Computed values

| Crystal | Space group | Functional | Calculated E_g [eV] |
|---|---|---|---|
| As4Na4Ra2Sn | P63cm, No. 185 | r²SCAN+rVV10 | 0.70 |
| CrNaTe2 | P-3m1, No. 164 | HSE06 | 0.83 |